First-principles data

Q: What does r²SCAN give for a Pt_Ir center (site 1 of 3) in Ca2Ir4InGe3 in C222 (1 of 12 replaced)?
A: The lattice parameter a is 5.924 angstrom, the b is 5.925 angstrom, the c lattice constant is 10.66 angstrom, the mean dopant-site bond length (CN = 4) is 2.534 angstrom and the relative change in volume per atom is 0.169 %.